Computed values

## SrCu (I4/mmm)
PBEsol results
energy of formation: 0.04 eV/atom

## BeAg2SiTe3S (P1)
PBEsol results
lattice constant a: 5.929 Å
lattice constant b: 6.091 Å
lattice constant c: 6.849 Å
density: 5.591 g/cm³
mean distance to the nearest neighbour: 2.342 Å